First-principles data

Formula & Symmetry & System & Functional & Remark & Result \\
\hline
In-Ga-Zn oxide (amorphous, 1:3:2 metal atomic ratio) & - & O atom (bonded to 1 In and 2 Ga; 1.69 Å from the defect) at interstitial H (charge -1; as a hydroxyl; nearest metals Ga at 2.4 Å, Ga at 2.5 Å, Ga at 2.5 Å, Ga at 2.7 Å and In at 3.3 Å) & LAK on r2SCAN geometries & such values missed their lab check; a learned potential made the glass; it may ionize in a larger cell; metals trap two of the electrons, and in HSE06 such forms are almost never as stable as charge +1; the sign means little, as η is near 1 & C_Q (e²qQ/h) of ¹⁷O -3.89 MHz \\
β-Si3N4 & P63/m & interstitial Fe, net spin 4 μB at charge +2 and 3 μB at charge +1 & HISS & such barriers missed their lab check, and real ones can be far lower & ΔE$_{b}$ for hole capture, q = +1 (classical, from potential energy curves along the configuration coordinate) 0.60 eV; Marcus activation energy for hole capture by the defect in charge state +1 0.61 eV \\
fully oxygen-covered TiN(111), with the O adatoms extending the N sublattice and a third of them carrying H & - & Cl atom (in ClMoO2; bonded to Mo) of the adsorbed product of the step O-H* + MoO2Cl2 → O-MoO2Cl* + HCl, coverage 1.08 × 10¹⁴ cm⁻² & RPBE ΔSCF on r2SCAN+rVV10 geometries & its lab check passed, but had no case like this; an idealized termination; the product may have lower forms & BE(Cl 2p3/2) relative to the Fermi edge with single-line experimental calibration 199.07 eV \\
the Σ7 (321)[-111] symmetric tilt grain boundary in fcc Al & - & pulled along its normal at 0 K with the lateral lattice held, 52-site bicrystal 4.9 Å across at its narrowest with boundaries 14 Å apart, 450 eV cutoff, strain counted from the clean bicrystal's length, tension positive & RPBE & - & normal stress at 15.75% strain 8.1 GPa; normal stress at 16.5% strain 7.2 GPa; normal stress at 18% strain 7.5 GPa; normal stress at 21% strain 6.4 GPa; normal stress at 24% strain 6.5 GPa \\
polar orthorhombic (Pca21) ZrO2 with Y on 6.25% of the cation sites and F on 3.12% of the anion sites & - & stress-free, one quasi-random Zr30Y2O62F2 cell & DFT (LDA) & - & tr(ε^S)/3 (static, relative) 23.9; ε$_{aa}$(0) at fixed strain, a being the long axis 20.7; ε$_{b}$ at fixed strain (static) 25.8; static dielectric constant along the polar c axis at fixed strain 25.2 \\
an isolated pair of neutral Xe and Ta atoms & - & lowest electronic state found, relative to the separate atoms & scalar-relativistic ωB97M-V & not checked against measurements & interaction energy at a separation of 0.4 Å 8456.0 eV; interaction energy at a separation of 0.45 Å 5842.3 eV; interaction energy at a separation of 0.5 Å 4173.3 eV; interaction energy at a separation of 0.6 Å 2288.8 eV; interaction energy at a separation of 0.7 Å 1313.4 eV; interaction energy at a separation of 0.8 Å 781.7 eV \\
diamond cubic Si & Fd-3m & B on Si's site next to In on Si's site, charge -1, spin 1/2, about C3v symmetry & DFT-HSE06 & - & net unpaired spin on all boron atoms combined 0.31 electrons; net unpaired spin on all indium atoms combined 0.12 electrons; net unpaired spin on all silicon atoms combined 0.57 electrons \\
anatase-type TiO$_{2}$ with Ti-site co-doping by 1 Y and 1 Ta per 16 formula units & - & lowest in energy of the arrangements tried, relaxed to σ$_{ij}$ = 0, P1 space group, ideal anatase frame with a ≤ b, one domain, fixed-strain response at 0 K & r2SCAN+rVV10 with PBEsol's Born charges and ε∞ & this method missed its lab check; the cell is polar, so this may be a frozen ferroelectric's response & average static dielectric constant 46.9; ε$_{a}$(0) 54.1; static permittivity ε$_{b}$ 59.6; c-axis static dielectric constant 27.1 \\
third transition state in the aqueous cleavage of the P-O bond of PO(OH)2-OPO(OH)2 (a cluster model of phosphosilicate glass) by HF with H3O⁺ & - & 3 further explicit waters, etchant at 1 mol/L, its parts already together, associative path; at this point: P-O breaks and H transfer & B3LYP-D4/C-PCM & - & P(central)–O(leaving) bond length 2.147 angstrom; modulus of the imaginary frequency ω$_{i}$ 147 cm-1 \\
the reaction AlFI2* → AlFI* + I* on Al/Ir-terminated IrAl(110) & - & - & optB88-vdW//rev-vdW-DF2 & the same calculation in rev-vdW-DF2 missed its lab check & transition-state energy relative to the adsorbed reactant 0.05 eV; transition-state energy referenced to the vapor-phase reactant -3.04 eV \\
aqueous-phase hydrolysis of the Si-O linkage by water in the Si(OH)F$_{2}$-OSi(OH)$_{3}$ cluster representing SiO$_{2}$ & - & neat H₂O, associative path, 3 added explicit H₂O & r2SCAN-D4/SMD//B3LYP-D4 & this method missed its lab check & free energy of the pre-reaction complex with respect to the isolated reactants at 25 °C -11.5 kJ mol⁻¹; free energy of the Si–O bond-forming transition state TS1 relative to the isolated reactants at 25 °C 21.7 kJ mol⁻¹; free energy of intermediate 1 (adduct) at 25 °C with respect to the separated reactants 12.6 kJ mol⁻¹; Gibbs free energy of the second transition state (H transfer) relative to the separated reactants at 25 °C 16.8 kJ mol⁻¹; second-intermediate free energy referenced to the free reactants (adduct, 25 °C) 13.5 kJ mol⁻¹; free energy of the H-transfer transition state TS3 relative to the isolated reactants at 25 °C 24.9 kJ mol⁻¹ \\
the reaction MoF2* → MoF* + F* on Mo(110) precovered with 8.0 N per nm² & - & 1.12 nm² cell & harmonic transition-state theory on r2SCAN+rVV10//rev-vdW-DF2 & the same calculation in rev-vdW-DF2 missed its lab check on clean surfaces' barriers; the surface itself rearranges; only an estimate, as no saddle converged & base-10 logarithm of the forward reaction rate constant in s⁻¹ at 200 °C 9.8; base-10 logarithm of the forward reaction rate constant in s⁻¹ at 300 °C 10.3; base-10 logarithm of the forward reaction rate constant in s⁻¹ at 400 °C 10.7; log10 of the backward rate constant in site⁻¹ s⁻¹ at 300 °C and unit coverages 10.3 \\
clean GaN(10$\bar{1}$0) slab & - & C atom (in C4H12NSi; bonded to 3 H and N; one of 2 alike) of reacted SiMe3(NMe2) (split into C4H12NSi (on Ga and N) and CH3 (on Ga)), coverage 1.01 × 10¹⁴ cm⁻² & r2SCAN+rVV10 & other products may be lower & r(C-H) 1.09 angstrom; r(C-N) 1.49 angstrom; height z (z = 0 at the top heavy atom of the adsorbate-free surface) 2.5 angstrom \\
gas-phase electron-impact dissociative ionization e + ScFCl2 → ScCl2⁺ + F + 2e & - & - & ωB97M-V//ωB97X-D3(BJ) & not checked against measurements & thermodynamic threshold (T = 0 K) 13.85 eV \\
reaction ZnCl$_{2}$(cr) = ZnCl$_{2}$(g) & - & framework structure, space group I-42d, 2 formula units per primitive cell & rev-vdW-DF2 & this method missed its lab check on differences between like compounds; this functional's sublimation energies depend on the pseudopotentials & energy of sublimation in the static-lattice approximation 130.8 kJ mol⁻¹; enthalpy of sublimation at 298 K 127.4 kJ mol⁻¹ \\
Al$_{3}$Ni$_{2}$ & P$\bar{3}$m1 & V_Al–C complex, lowest-energy Al site, C coordinated by 4 Ni and 1 Al, vacancy formation energy included, C from CH$_{4}$ releasing H$_{2}$, Al referenced to the pure element & PBEsol on rescaled r2SCAN geometries & not checked against measurements & solution energy without ZPE correction 5.61 eV; solution energy with zero-point vibrational energy (ZPVE) evaluated at the r2SCAN level 5.01 eV \\
Σ27 (115)[1-10] symmetric tilt grain boundary in rock-salt TaC & - & - & RPBE & not checked against measurements & W$_{sep}$ (work of separation) 2.23 J m⁻² \\
B4 ZnO & - & As$_{O}$, charge 0, spin 1/2, about Cs symmetry, nucleus: As with 4 Zn at 2.33 to 2.35 Å, part of the defect and with the most spin & DD-PBE0 on HSE06 geometries & the isotropic part lacks core polarization & ⁷⁵As isotropic hfcc -80.9 MHz; axial hyperfine interaction parameter b for ⁷⁵As (where A∥ = a + 2b) 207 MHz \\
M-phase (P21/c) HfO$_{2}$ (010) film with 6 layers of metal ions and vacuum on both sides & - & H$_{2}$O adsorbed on both faces, 2 per 26 Å² on each & PBEsol on r2SCAN+rVV10 geometries & not checked against measurements & ΔE vs. bulk m-phase (P21/c) and free H$_{2}$O at 0 K -69.1 meV per cation \\
gas-phase DEA reaction SiF$_{3}$Br + e⁻ → SiF$_{2}$Br + F⁻ & - & - & B2GP-PLYP-D3(BJ)//ωB97X-D3(BJ) & not checked against measurements & thermodynamic threshold (T = 0 K) 3.40 eV \\
ordered Hf$_{0.5}$Zr$_{0.5}$O$_{2}$ & Pc & F$_{O}$–Si$_{Hf}$, polar orthorhombic phase, alternating Hf/Zr (001) layers, charge state -1, O site coordinated by 2 Hf (2.13–2.25 Å) and 2 Zr (2.13–2.26 Å) & DFT-r2SCAN & such values missed their lab check, which had only other elements; the frozen core may make Hf's shifts 10 to 20% too large & defect-induced change in the 4f binding energy of one hafnium atom 2.7 Å from the center of the defect (initial-state model, relative to the perfect crystal) -0.24 eV; defect-induced change in the 4f binding energy of one hafnium atom 3.9 Å from the center of the defect (initial-state model, relative to the perfect crystal) -0.48 eV \\
SnO$_{2}$ (P42/mnm) at a substitutional Ge doping level of 8.6×10²⁰/cm³ (3.12% of Sn positions) & - & neutral dopants in a periodic supercell, undoped r2SCAN lattice parameters, without SOC & DFT-r2SCAN & not checked against measurements & electron–dopant scattering potential (rms matrix element × cell volume) for states 0.66 Å⁻¹ apart and 1.28 eV from the band edge 20 eV Å³ \\
alpha-quartz SiO$_{2}$ & - & N$_{O}$–Na$_{i}$, charge 0, atom: Si with 1 N at 1.63 Å and 3 O at 1.65 Å, 1.6 Å from the defect & DFT-r2SCAN & - & Si Bader charge q (ground state) 3.21 e; change in Si Bader charge relative to the perfect crystal -0.05 e \\
gaseous CF3NF2 & - & name: pentafluoromethylamine & B2GP-PLYP-D3(BJ)//ωB97X-D3(BJ) & - & IP_vert 12.60 eV; adiabatic ionization energy 11.29 eV \\
ZrO$_{2}$ in the tetragonal P42/nmc structure with Ca replacing 3.12% of the cations, charge-balanced by vacancies on 1.56% of the O sites & - & epitaxially strained to the (111) plane of the polar phase at -1% biaxial strain, in its own lowest-energy orientation, single Zr$_{31}$CaO$_{63}$ SQS & r2SCAN+rVV10 & this method missed its lab check & tr(ε^S)/3 (static, relative) 47.1; static ε^S$_{33}$ in the film frame, fourfold axis at ~55° to the film normal 57.6; smallest eigenvalue of the static ε$_{r}$ tensor at zero strain change 19.8; intermediate principal low-frequency dielectric constant at constant strain, ionic plus electronic 46.4; ε$_{max}$^S (static, largest principal value) 75.1 \\
amorphous In-Ga oxide (In:Ga = 1:1) & - & In atom (bonded to 6 O; to 5 O without the defect; 2.72 Å from the defect) at interstitial H (charge +1; as a hydroxyl; nearest metals In at 2.7 Å, In at 2.7 Å, In at 2.7 Å, Ga at 3.0 Å and In at 3.3 Å) & DFT-r2SCAN & not checked against measurements; a learned potential made the glass; without the cell's charged background, about 0.2 eV higher per unit of positive charge; with the core hole its sign may differ & In 1s binding energy shift in the initial-state approximation, relative to the In mean in the pristine film -0.10 eV; initial-state ΔBE(In 1s) vs. the same atom without the defect -0.34 eV \\
the reaction RuF* → Ru* + F* on Ru(0001) precovered with 5.9 N per nm² & - & 1.02 nm² cell & harmonic transition-state theory on optB88-vdW//rev-vdW-DF2 & the same calculation in rev-vdW-DF2 missed its lab check on clean surfaces' barriers; the layer rearranges into a higher form than its reference, and a lower one may exist & base-10 logarithm of the forward reaction rate constant in s⁻¹ at 200 °C 1.7; base-10 logarithm of the forward reaction rate constant in s⁻¹ at 300 °C 3.6; base-10 logarithm of the forward reaction rate constant in s⁻¹ at 400 °C 4.9; log10 of the backward rate constant in site⁻¹ s⁻¹ at 300 °C and unit coverages 10.2 \\
In-Ga-Zn oxide (amorphous, 1:2:1 metal atomic ratio) & - & O atom (neighbours Ga at 1.88 Å (which has 5 O), Zn at 1.89 Å (3 O), Zn at 2.11 Å (4 O), In at 2.36 Å (6 O); 2.41 Å from the defect) at an O vacancy holding one H (charge +1; as H on metal; the missing O was bonded to 1 Ga and 3 Zn; nearest metals Zn at 1.7 Å, Zn at 1.9 Å, Zn at 2.1 Å, Ga at 2.7 Å and In at 3.5 Å) & r2SCAN ΔSCF & not checked against measurements; a learned potential made the glass; without the cell's charged background, about 0.2 eV higher per unit of positive charge & O 1s XPS binding energy shift vs. the mean over O atoms in the defect-free film -0.10 eV \\
clean TiN(100) vs. amorphous Si$_{3}$N$_{4}$ (4.3 NH$_{2}$/nm², 4.3 NH/nm²) & - & initial uptake of (2,4-dimethylpentadienyl)(ethylcyclopentadienyl)ruthenium after the inhibitor butanal (100 Pa; a full layer wherever it stays), precursor pressure of 10 Pa & transition-state theory on rev-vdW-DF2//r2SCAN+rVV10 (no better than guessing on published processes) & this method missed its lab check on sticking probabilities; first steps on ideal surfaces, not a film's selectivity; one patch of a glass that a learned potential made; the slab has a lower form; this approach missed its lab check on selectivity; uptake on Si3N4 may be too low; uptake on TiN(100) may be too low & log₁₀ of the uptake-rate ratio of TiN(100) to Si$_{3}$N$_{4}$ at 250 °C -49.1; log₁₀ of the uptake-rate ratio of TiN(100) to Si$_{3}$N$_{4}$ at 350 °C -42.2 \\
bare Si(001)-2×1 surface & - & reaction PH3(g) → PH2* + H* (dissociative adsorption; PH2 goes to the Si atom and H to the Ge atom) at the two atoms of one dimer (bare Si and bare Ge), slab model with a 2.36 nm² lateral cell & r2SCAN+rVV10 & - & R(P-Si) in the transition-state geometry, new bond 2.28 angstrom; R(H-Ge) in the transition-state geometry, new bond 1.96 angstrom; d(P–H) at the TS (bond cleaved) 1.63 angstrom; minimum possible magnitude of the imaginary frequency at the saddle point 907 cm-1 \\
bare amorphous InGaZnO4 & - & etch step CH2F2(g) → CH2F (on 1 O) + F (on 2 Zn) (CH2F2 breaking its C-F bond), 1.16 nm² cell & RPBE//r2SCAN+rVV10 & not checked against measurements; one patch of a glass that a learned potential made & ΔE$_{ads}$ prior to reaction (< 0 when bound) -0.11 eV; reaction energy from separated reactants to product -1.06 eV \\
polar orthorhombic (Pca21) HfO2 with La on 12.5% of the cation sites and W on 6.25% of the cation sites & - & stress-free, one quasi-random Hf26La4W2O64 cell & DFT-PBEsol & not checked against measurements & average high-frequency dielectric constant ε$_{∞}$ 5.24 \\